DFT results

H_i defect in amorphous In-Ga-Zn oxide, cation ratio In:Ga:Zn = 1:3:2 by HISS (remark: a learned potential made the glass; the activation energy is too high, to judge by measurements) → standard deviation among samples of the long-range migration barrier measured from the deepest site, charge +1 0.15 eV